Computed values

formula  space group  functional  mean longitudinal polar phonon [meV]
LiP5  Pna2_1  r2SCAN  21
InGeSe3  P-31m  r2SCAN+rVV10 and r2SCAN  22
Li2In2SiS6  Cc  r2SCAN  35
CaPd(BO3)2  R-3  r2SCAN  64
wurtzite-derived zinc silicon nitride  -  r2SCAN  93
BaAsSe2  C2  r2SCAN+rVV10 and r2SCAN  14
InSbSe  Cm  r2SCAN+rVV10 and r2SCAN  17
MgCdTe2  P3m1  r2SCAN+rVV10 and r2SCAN  26
InAlP2  P-4m2  r2SCAN  47
CaIn2P2  P63/mmc  r2SCAN  39
hexagonal antiperovskite Ba3SbN  -  r2SCAN+rVV10 and r2SCAN  26
Rb2SnAs2  Ibam  r2SCAN+rVV10 and r2SCAN  16